LAK on r²SCAN geometries run on low-density a-InGaZnO4 model with ρ = 5.53 g·cm⁻³, O atom (bonded to 3 In and 1 Zn; 3.21 Å from the defect) at an O vacancy with one H 3.2 Å away (charge -1; as H on metal; the missing O was bonded to 3 In and 1 Ga; the metals nearest to the vacant site are Zn at 1.4 Å, In at 1.8 Å, In at 2.3 Å, Ga at 3.0 Å and Ga at 3.5 Å) (remark: such values missed their lab check; a learned potential made the glass; metals trap two of the electrons, and in HSE06 such forms are almost never as stable as charge +1; includes a lasting rearrangement of the glass) finished: quadrupole coupling C_Q of ¹⁷O = -1.64 MHz
r²SCAN run on amorphous mixed oxide of indium, gallium and zinc in the atomic proportions 10:1:1, In atom (bonded to 5 O; 3.89 Å from the defect) at an O vacancy (charge +2; the missing O was bonded to 2 In and 1 Zn; nearest metals Zn at 1.7 Å, In at 2.5 Å, In at 2.6 Å, In at 3.4 Å and In at 3.5 Å) (remark: such values missed their lab check, which had only other elements; a learned potential made the glass) finished: quadrupole coupling C_Q of ¹¹⁵In = 260 MHz, field-gradient asymmetry η = 0.70